Calculated properties

## EtCOOH adsorbed on diamond(100)-(2×1), with one H on each dimer atom, coverage 0.99 per nm², intact
HSE06-D3//r²SCAN+rVV10 results
remark: not checked against measurements
adsorption energy E_ads (negative = exothermic): -0.35 eV

## atomic H adsorbed on fluorinated monoclinic HfO2(-111), with 18.3 F per nm², coverage 0.76 per nm²
HSE06-D3//r²SCAN+rVV10 results
remark: not checked against measurements; the surface is metastable, as it has a lower form; a bond of the surface opens
adsorption energy E_ads (negative = exothermic): -0.68 eV
ΔE_ads relative to ½ H2(g): 1.59 eV

## HBr adsorbed on hydroxylated α-cristobalite SiO2(101) with 4.9 single Si–OH groups per nm², molecular adsorbate, areal density 0.61 nm⁻²
RPBE-D3//r²SCAN+rVV10 results
remark: the same calculation in r2SCAN+rVV10 missed its lab check
adsorption energy E_ads (negative = exothermic): -0.30 eV

## CH4 adsorbed on the Hf/N-terminated HfN(100) surface
r²SCAN+rVV10//rev-vdW-DF2 results
remark: the same calculation in rev-vdW-DF2 missed its lab check; the program warned about an electronic state
E_ads (negative if bound): -0.29 eV

## octafluorocyclobutane adsorbed on TiN(111), with a full layer of O in the places of the next N, molecular adsorbate, areal density 1.08 nm⁻²
vdW-DF2 results
remark: not checked against measurements; an idealized termination
adsorption energy E_ads (negative = exothermic): -0.37 eV

## cyclo[C(CH3)(SiH3)CHCHCHCH] on Si-terminated PtSi(011) (axes b < a < c)
r²SCAN+rVV10//rev-vdW-DF2 results
remark: the same calculation in rev-vdW-DF2 missed its lab check
E_ads (negative if bound): -2.19 eV
ΔE_form with CH4, SiH4 and H2 gases as the energy reference: 5.28 eV

## Ru(CH2CHCHCH2)(PhEt) adsorbed on Ru(0001), PhEt: ethylbenzene
RPBE//rev-vdW-DF2 results
remark: the same calculation in rev-vdW-DF2 missed its lab check
E_ads (negative if bound): -0.40 eV
formation energy w.r.t. Ru(s) + CH4(g) + H2(g): 14.22 eV

## HCHO adsorbed on the Si-terminated NiSi2(111) surface
RPBE//rev-vdW-DF2 results
remark: the same calculation in rev-vdW-DF2 missed its lab check
E_ads (negative if bound): -0.89 eV
ΔE_form with CH4, H2O and H2 gases as the energy reference: 1.48 eV

## atomic I adsorbed on Ni/Si-terminated NiSi(111) precovered with 1.9 (Cp) per nm², periodic surface cell of 1.54 square nanometres
r²SCAN+rVV10//rev-vdW-DF2 results
remark: the same calculation in rev-vdW-DF2 missed its lab check on clean surfaces
E_ads (negative if bound): -3.08 eV

## Al(iPr-amd)(C2H5)2* on the mixed Al/Ni termination of NiAl(110), iPr-amd: N,N'-diisopropylacetamidinate
r²SCAN+rVV10//rev-vdW-DF2 results
remark: the same calculation in rev-vdW-DF2 missed its lab check
E_ads (negative if bound): -0.99 eV
ΔE_form (ref. Al(s), CH4(g), NH3(g), H2(g)): 8.41 eV

## CO on 1 ML H-capped Si(111) (one H atop each top Si), molecular adsorbate, areal density 0.87 nm⁻²
RPA+rSE@PBEsol//r²SCAN+rVV10 results
remark: not checked against measurements
adsorption energy E_ads (negative = exothermic): -0.07 eV

## SiPh(OMe)3 adsorbed on β-Si3N4(0001) with 6.0 F and 6.0 NH per nm², molecular adsorbate, areal density 0.67 nm⁻²
RPBE-D3//r²SCAN+rVV10 results
remark: not checked against measurements
adsorption energy E_ads (negative = exothermic): -0.69 eV

## Al(CH3)3 on Al-terminated RuAl(100) with 2.8 preadsorbed CH3 per nm², periodic surface cell of 1.07 square nanometres
rev-vdW-DF2 results
remark: this method missed its lab check on clean surfaces
E_ads (negative if bound): -1.60 eV
weakening of adsorption relative to the clean surface (positive if weaker): -0.11 eV

## SiMe3(NMe2) adsorbed on hydroxylated wurtzite ZnO(10-10), with 3.0 terminal OH, 3.0 bridging OH and 3.0 H2O per nm², molecular adsorbate, areal density 0.75 nm⁻²
HSE06-D3//r²SCAN+rVV10 results
remark: not checked against measurements
adsorption energy E_ads (negative = exothermic): -0.76 eV

## C2H2 adsorbed on Rh(111) with an N precoverage of 4.0 nm⁻², periodic surface cell of 1.01 square nanometres
rev-vdW-DF2 results
remark: this method missed its lab check on clean surfaces
E_ads (negative if bound): -2.58 eV
weakening of adsorption relative to the clean surface (positive if weaker): 0.28 eV

## trifluoroacetylacetone (enol) adsorbed on bare CoSi2(111), ending in a Si-Co-Si trilayer, coverage 0.91 per nm², intact
vdW-DF2 results
remark: not checked against measurements; distant slab atoms move, so it may depend on the cell's size
adsorption energy E_ads (negative = exothermic): -0.52 eV